Calculated properties

When Ca2Au4AlSi3 [P-4m2, no. 115] is calculated with r²SCAN, the absorptive part of the interband relative permittivity at 3 eV is 11 and the absorptive part of the interband relative permittivity at 5 eV is 6.1.